## a 6-atom Pd cluster on bare GaAs(110), unreacted with the surface
HSE06+D3(BJ)//r²SCAN+rVV10 results
remark: the same calculation in r2SCAN+rVV10 missed its lab check; an atom lies within the surface; a larger cell may hold a lower, longer shape; rests on an intact structure that is metastable against reacting with the surface; the program warned about an electronic state; the flat form isn't level
energy of the heaped or upright form less the flat-lying form: -1.06 eV